At the r²SCAN+rVV10 level, Zr<sub>3</sub>ScC<sub>3</sub> (space group C2/m, monoclinic) shows a bulk elastic modulus of 159 GPa.